With r2SCAN+rVV10, we obtain for the reaction Hf(NMe2)4 → HfC8H24N4(H)* (in which the surface's O-H bond parts, with what it took from the surface in brackets; Hf(NMe2)4 = tetrakis(dimethylamido)hafnium) at a full inhibitor layer of 1,2-ethanedithiol (bound by ethanedithiol + OH* → C2H5S2* + H2O; 3.3 per nm²), less one molecule per cell, on amorphous HfO2 with 6.7 OH per nm² (1.19 nm² cell) (remark: not checked against measurements; one patch of a glass that a learned potential made) a reaction energy (from the separated reactants to the adsorbed products) of -1.75 eV.